Simulation summary

[HSE06] distorted infinite-layer CaFeO2: maximum atomic magnetic moment μ_max = 3.36 Bohr magnetons, μ_0M_s = 0.00 T, E(lowest non-FM order) − E(FM) = -215 meV per magnetic atom
[r2SCAN] Cr3S4-type FeTi2S4 in C2/m: total magnetic moment per atom = 0.3 μB/atom
[PBEsol] trigonal VCrGeC in P-3m1, face: (0 0 1): average surface energy γ_avg of the Wulff particle = 2.05 J/m2, fractional area of the dominant set of symmetry-equivalent faces on the Wulff polyhedron = 36 %, ECS flatness = 1, elongation of the crystal's equilibrium form = 1.23, degree of sphericity of the equilibrium crystal habit = 0.94, formation energy of a 5 nm nanoparticle = -0.180 eV/atom
[PBEsol] hexagonal Ti3GeN2 in P6_3/mmc, (10-12)-oriented surface: WF = 3.5 eV
[r2SCAN] hexagonal YTa7O19 in P-6c2: density ρ = 8.29 g/cc, atomisation energy per atom = 7.41 eV/atom
[a hydrogen-like model (on r2SCAN's band mass)] tetragonal Pb3O4 in P4_2/mbc, Li in an interstitial position (remark: a hydrogen-like estimate): donor energy level below the bottom of the conduction band = 0.02 eV, distance of the deepest charge transition level from the closer band edge = 0.02 eV
[r2SCAN+rVV10] Sn2O(CN2) in Pccn: rigidity modulus = 23 GPa, modulus of elasticity in tension = 55 GPa
[r2SCAN+rVV10] triclinic Ga15IrSe40 in P1: density ρ = 5.10 g/cc, formation energy ΔEcp relative to the most competing phases = 55 meV atom⁻¹, atomisation energy per atom = 3.31 eV/atom
[r2SCAN] tetragonal Ni6GaTe2 in I-4m2: rigidity modulus = 41 GPa, modulus of elasticity in tension = 111 GPa
[the study of a defect (r2SCAN+rVV10, against HSE06's band edges)] tetragonal ordered CdSn0.5Si0.5As2 in I-4, Ag-for-Cd substitution: ΔEf of the defect at midgap under optimal growth conditions for its formation = 0.61 eV
[r2SCAN+rVV10] rhombohedral Bi2Cd3Al2Te3 in R3m: total magnetic moment per atom = 0.0 μB/atom
[r2SCAN] trigonal Sr2Rh in P-3m1: rigidity modulus = 5 GPa, modulus of elasticity in tension = 13 GPa